Crystal & Space group & System & Functional & Result \\
\hline
rhombohedral Na$_2$CaSnBr$_6$ & R3, No. 146 & - & DFT-PBEsol & computed E$_g$ (direct) 3.334 eV \\
rhombohedral SrZrN$_2$ & R-3m, No. 166 & +2.4% (0001) biaxial strain & DFT-HSE06 & computed E$_g$ (direct) 1.723 eV; E$_{strain}$ 19.29 meV per atom; direction-averaged in-plane stress σ$_{ip}$ (positive for tension) 8.678 GPa \\